First-principles data

With GGA-PBE, we obtain for TiIrCoAl (#47) (remark: doubtful: it includes the strain energy of another functional's geometry) an E_form of -0.7 eV/atom.